Simulation summary

Crystal & Space group & Case & Theory & Remark & Result \\
\hline
Mn₃Fe₃Si₂ & P6̄m2, #187 & - & PET-OMat-S (machine-learned potential) & - & mean atomic volume 11 Å³/atom \\
SnHfS₂Se₂ & P3m1, #156 & - & optB88-vdW & - & mean atomic volume 25 Å³/atom \\
ordered PtS₀.₇₅Se₁.₂₅ & P3m1, #156 & (0001) in-plane biaxial strain of -1.6% & PBE+D3(BJ) & - & lattice strain Δd/d_0 of the (0001) planes 2.541 % \\
ordered Mg₁.₅Zn₁.₅Al₂N₄ & C2, #5 & - & r2SCAN & doubtful & direction-averaged hole mass m_h (harmonic mean) 1.162 mₑ \\
Sn₂BiTaO₆ & Amm2, #38 & - & PBEsol & - & average electron effective mass 0.72 mₑ \\
RuIr₃Si₈ & C2/m, #12 & - & rSCAN & doubtful: it includes the strain energy of another functional's geometry & ΔE_f -0.4 eV per atom \\
Si₂N₂O & Cmc2₁, #36 & (001) in-plane biaxial strain of -2.4% & PBEsol & - & maximum first-shell bond length around oxygen 1.625 Å; lattice strain Δd/d_0 of the (001) planes 0.409 % \\
Ta₃W₂C₅ & I4/mmm, #139 & under an applied pressure of 6 GPa & PBE & - & relative volume change -1.696 % \\
HfSiTe & - & 2D form & r2SCAN & - & a-axis lattice constant 3.648 Å; mean nearest-neighbour distance 2.763 Å; thickness between the outermost atoms 6.970 Å; min. Hf–1NN distance 2.776 Å; maximum first-shell bond length around hafnium 2.931 Å \\
Sr₂PbSnO₆ & P4/mmm, #123 & - & PBEsol & doubtful & density of states within about 0.2 eV of the Fermi energy 0.021 states/eV per atom \\
TlAlAs2 & P4/mmm & - & PBE & - & mean atomic volume 23 Å³/atom \\
Cu₄C₂N₃F₃ & P6̄2m, #189 & - & r2SCAN+D4 & doubtful: it includes the strain energy of another functional's geometry & ΔE_f 0.3 eV per atom \\